DFT results

Q: What does DFT-r2SCAN give for phosphorus incorporated on the silicon site surrounded by 1 Ti, 1 Ge and 2 Si (plane 1, site 3) in sample 1 of Si₀.₅Ge₀.₅ contacted with amorphous Ti₀.₅₀(Si,Ge)0.50?
A: The volume added by the dopant is -0.751 Å³, the energy left once the dopant is taken out is 0.0013 eV and the volume change left once the dopant is taken out, in size is 0.25 Å³.